DFT results

rutile-type TiO2 with 1 substitutional La on the Ti sublattice and 1 interstitial H per 16-formula-unit cell (lowest-energy configuration found, zero stress, space group P1) was studied in r2SCAN+rVV10 (remark: not checked against measurements; the rutile cell is partly reconstructed; the rutile cell can't hold a distortion that may lower it), where its share of O in the valence band edge equals 0.98, its share of Ti in the conduction band edge equals 0.94 and its share of O in the conduction band edge equals 0.05.